In3GaAl2Sb6 (Pmm2) / PBEsol / transverse speed of sound in a polycrystal 2.169 km/s / elastic Debye temperature 227.3 K
Al$_{2}$S$_{2}$Se (No. 9) / PBEsol / transverse speed of sound in a polycrystal 2.734 km/s / elastic Debye temperature 318.4 K
Ca3SnSe4 (Cmmm) / r²SCAN / transverse speed of sound in a polycrystal 2.747 km/s / elastic Debye temperature 303.2 K
KNaTiWN$_{4}$ (No. 82) / PBEsol / transverse speed of sound in a polycrystal 2.569 km/s / elastic Debye temperature 338.7 K
CsGaTe$_{2}$ (No. 5) / PBEsol / transverse speed of sound in a polycrystal 1.014 km/s / elastic Debye temperature 94.58 K
Sr4SiGeO8 (F222) / HSE06 / transverse speed of sound in a polycrystal 2.756 km/s / elastic Debye temperature 368.1 K
Hg$_{2}$As$_{3}$P (No. 7) / PBEsol / transverse speed of sound in a polycrystal 1.823 km/s / elastic Debye temperature 205.1 K
MgCu$_{2}$SiSSe$_{3}$ (No. 8) / PBEsol / transverse speed of sound in a polycrystal 2.380 km/s / elastic Debye temperature 289.9 K